Task: estimate the r2SCAN+rVV10 result for C14H12Cl2OS (P1).
Answer: minimum carbon–hydrogen bond distance d_min 1.08 Å, distance between nearest carbon atoms 1.39 Å, minimum oxygen–sulfur bond distance d_min 1.49 Å and minimum carbon–chlorine bond distance d_min 1.74 Å

Q: What does r2SCAN+rVV10 give for BaIn3Bi2 (C2/m)?
A: The theoretical band gap including spin-orbit coupling is 0.00 eV.